DFT results

Task: estimate the PBE result for cubic perovskite KMgF3 in Pm-3m (remark: doubtful).
Answer: hole effective mass (harmonic mean over directions) 2.625 m0

Task: estimate the r²SCAN result for Nb2O5 in Pbam (+1% uniaxial strain along [010], other dimensions held).
Answer: average nearest-neighbor distance 1.847 Å, minimum first-shell distance around Nb 1.794 Å and longest center-to-vertex distance in the Nb coordination polyhedron 2.106 Å